Simulation summary

Compound & System & Functional & Remark & Result \\
\hline
unsupported (101) nanosheet comprising 6 cationic layers of t-Hf0.5Zr0.5O2 (P42/nmc) & (hkl) relative to a 3.6 Å × 3.6 Å × 5.2 Å cell, planes alternately Hf and Zr, adsorbate-free, 1 Be on Hf sites with 1 V_O per 45 Å² cell, dopants in the first cation layer & one-shot HSE06 on r²SCAN+rVV10 orbitals and geometries & not checked against measurements; the doped film is only metastable & ΔE_sol per Be, B4 BeO → m-HfO2 0.756 eV per Be \\
a free-standing (10-10) film of 6 cation layers cut from wurtzite (P63mc) ZnO & 2×1 cell, bare, doped with 1 Be for Zn per 34 Å² cell, dopants in the outermost cation layer & r²SCAN on r²SCAN+rVV10 geometries & not checked against measurements & solution energy (taking up wurtzite BeO and giving off wurtzite ZnO) 0.116 eV per Be; change in vacuum-level offset upon doping (face nearer the dopants minus far face) -0.11 eV \\